Simulation summary

With r2SCAN, we obtain for BaSn2Te2S (Imm2) a high-frequency dielectric constant of 17.43, a lowest zone-center optical phonon frequency of -80 cm^-1 and an ω_max(Γ) with LO–TO splitting of 173 cm^-1. Calculations on AcBiSb2O8 (C2) with r2SCAN yield a high-frequency dielectric constant of 4.38, a lowest zone-center optical phonon frequency of 73 cm^-1, an ω_max(Γ) with LO–TO splitting of 712 cm^-1 and an average frequency of the IR-active modes of 150 cm^-1. With r2SCAN, we obtain for KLiSO4 (P63) a high-frequency dielectric constant of 2.19, a lowest optical phonon frequency of 60 cm^-1, an ω_max(Γ) with LO–TO splitting of 1201 cm^-1 and an inverse effective dielectric constant (1/ε∞ − 1/ε_0) of 0.264. Calculations on Ra2SrBr6 (Immm) with r2SCAN yield a high-frequency dielectric constant of 3.07. Calculations on thortveitite-type Sc2Ge2O7 (C2/m) with r2SCAN yield a high-frequency dielectric constant of 3.58, a lowest zone-center optical phonon frequency of 32 cm^-1 and an ω_max(Γ) with LO–TO splitting of 1078 cm^-1. With r2SCAN, we obtain for Bi2SeS2 (R-3m) a high-frequency dielectric constant of 12.95. With r2SCAN, we obtain for palmierite-type Ba3V2O8 a high-frequency dielectric constant of 3.68, a lowest zone-center optical phonon frequency of 41 cm^-1 and an ω_max(Γ) with LO–TO splitting of 935 cm^-1. With r2SCAN, we obtain for PbBi2Se4 (R-3m) a high-frequency dielectric constant of 16.05. Calculations on La4(BH4)2(BO3)3(OH) (C2) with HSE06 yield a high-frequency dielectric constant of 3.16, a lowest zone-center optical phonon frequency of -142 cm^-1 and an ω_max(Γ) with LO–TO splitting of 3701 cm^-1. Calculations on K3Mg2Cl7 (I4/mmm) with r2SCAN yield a high-frequency dielectric constant of 2.55. Calculations on KVO3 (P4mm) with r2SCAN yield a high-frequency dielectric constant of 6.31. Calculations on LiNbTe2 (P63/mmc) with r2SCAN yield a high-frequency dielectric constant of 15.14, a lowest zone-center optical phonon frequency of 35 cm^-1 and an ω_max(Γ) with LO–TO splitting of 333 cm^-1.